Calculated properties

AM05+SOC run on Li3HfZr2Se6 (P-31m) (remark: doubtful: it includes the strain energy of another functional's geometry) finished: ΔH_mix relative to LiZrSe2 (P-3m1) and LiHfSe2 (P-3m1) = -1.300 meV atom⁻¹